At the HSE06@PBE level, wurtzite silicon carbide(11-20) surface (H-capped slab of thickness 7.7 Å) shows an ionization potential of 5.79 eV. According to GGA-PBE, orthorhombic Ge2N2O(1 1 0) surface [#44] (5.9-Å-thick slab) has an ionization potential of 6.42 eV. According to GGA-PBEsol, monoclinic LiAgF4(0 0 1) surface [#14] (12.1-Å-thick slab) has an ionization potential of 8.40 eV. According to GGA-PBE, rhombohedral Be3ZnS2Te2(11-20) surface [#160] (9.6-Å-thick slab) has an ionization potential of 5.39 eV.